Calculated properties

When the (100) surface of Ba2Mn3As2O2 [I4/mmm] (7.8 Å film) is calculated with DFT-HSE06 (remark: not the ground state), the net magnetic moment μ is 1.5 μB/atom.
We ran PBEsol+SOC on CoFe6Mn2 [R-3] and found that its net magnetic moment μ is 1.9 μB/atom.
We ran DFT-r2SCAN on the (100) surface of YMnFeSi2 [I-4m2] (5.8 Å film) and found that its net magnetic moment μ is 1.0 μB/atom.
When F6MoNa [Fm-3m] is calculated with r²SCAN+rVV10, the net magnetic moment μ is 0.1 μB/atom.
When the (010) surface of Hf2Co4Ga3 [C2/m] (8.6 Å film) is calculated with DFT-r2SCAN, the net magnetic moment μ is 0.3 μB/atom.
We ran OFR2 on HfMoSe8Sn2 [C2/m] (remark: not the ground state) and found that its net magnetic moment μ is 0.1 μB/atom.
We ran DFT-r2SCAN on BMgMnY2 [P4/mmm] and found that its net magnetic moment μ is 0.4 μB/atom.
We ran DFT-r2SCAN on Rb2NaRuF6 [Fm-3m] and found that its net magnetic moment μ is 0.1 μB/atom.
We ran HISS on the (11-20) surface of LiTbSe2 [R-3m] (4.0 Å film) and found that its net magnetic moment μ is 1.5 μB/atom.
When the (001) surface of rock-salt CrN [Fm-3m] (6.1 Å film) is calculated with LDA (VWN) (remark: not the ground state), the net magnetic moment μ is 0.8 μB/atom.
We ran LAK on Fe3Ni4Pd [Cmmm] and found that its net magnetic moment μ is 1.5 μB/atom.
When MnPb2 [I4/mcm] is calculated with DFT-r2SCAN (remark: not the ground state), the net magnetic moment μ is 1.2 μB/atom.
We ran DFT-PBEsol on the (1 1 0) face of CoMo4Nb5 [P4/mmm] (9.0 Å thick film) and found that its net magnetic moment μ is 0.0 μB/atom.
When NdAl2Ge2 [P-3m1] is calculated with DFT-PBEsol, the net magnetic moment μ is 0.7 μB/atom.
We ran AM05 on the (11-20) face of Al4Co2Ni [R3m] (6.8 Å thick film) and found that its net magnetic moment μ is 0.3 μB/atom.
When a two-dimensional crystal of Cr2MnO8 [P-3] (2 layers thick) is calculated with rVV10, the net magnetic moment μ is 0.3 μB/atom.